| Crystal | Space group | System | Theory | Remark | Result |
|---|---|---|---|---|---|
| cubic ordered W<sub>0.875</sub>Mo<sub>0.125</sub> | Im-3m | neutral W-site vacancy (V<sub>W</sub>) (next to 2 Mo and 6 W), Mo-rich case, periodic cell with 32 atoms | r²SCAN | doubtful | defect formation enthalpy ΔH<sub>f</sub> 3.6 eV |
| rhombohedral C24 Mo13 Si2 Ti13 | R3 | dopants on nearby sites | HSE06 | doubtful: the cells may differ in a second way, such as a distortion that only some of them made, so their differences needn't come from the stated change | density of states within about 0.4 eV of the Fermi energy 0.072 states/eV per atom |
| hexagonal Co12 Ni3 Pd1 | P-6m2 | - | optPBE-vdW | - | net spin moment 1.3 μ_B/atom |
| monoclinic As1 At3 P2 Sr6 | C2/m | - | PBEsol | - | formation energy per atom -1.4 eV atom⁻¹ |
| LaPt4Zn2Al | R-3m | (10-10) surface, 6.2 Å film | r²SCAN | - | surface energy γ 1.5 J m⁻² |
| orthorhombic Ni5 Ru3 | Amm2 | - | r²SCAN | - | cell volume per atom 12 Å³/atom |
| monoclinic C2 Ge2 Si1 Sn3 | Pm | - | r²SCAN | - | mass per unit volume 5.362 g/cm^3; mean NN distance 2.114 Å; lattice constant a 6.377 Å; cell parameter along the b axis 3.854 Å; unit-cell parameter c 6.974 Å; conventional unit-cell parameter β 90.03 ° |
| tetragonal Co1 Zn1 Zr2 | P4/mmm | Mg on the Zn site (Mg<sub>Zn</sub>), 1 in every 8 substituted | PBEsol | - | density of states within about 0.4 eV of the Fermi energy 0.793 states/eV per atom; net μ<sub>spin</sub> per cell 0.001 μ_B; maximum local spin moment 0.926 μ_B |